First-principles data

HSE06 gives a C atom (bonded to 1 H at 1.10 Å and 3 Si at 1.92 to 1.96 Å; bonded to the added H; 3.9 Å into the 4H-SiC from the interface at the Si face (0001) of 4H-SiC) at interstitial H (charge +1; 4.5 Å into the 4H-SiC from the interface at the Si face (0001) of 4H-SiC) in a stack of nitrided SiO$_2$ on the (0001) and (000-1) faces of 4H-SiC (remark: one small model of the interface) a ground-state intrinsic atomic orbital charge q$_{IAO}$ of C of -0.98 e.